Calculated properties

- Si dangling bond backed by Si_2O, with added SH, in the interface region of HfSiO$_4$ on a Si(001) substrate, distance from interface 2 0.6 Å, within Si, underside (001) face adjoining HfSiO$_4$: DFT-r2SCAN (remark: one site in one model; shallow levels aren't counted; a lower structure may be missing) charge state of lowest formation energy over the whole Si band gap 0.00 e
- interstitial O near the interface of SiO2 on Si(111), 0.5 Å into the Si from interface 2, bonded to 2 Si at charge 0: HISS (remark: one site in one model; shallow levels aren't counted) charge state of lowest formation energy over the whole Si band gap 0.00 e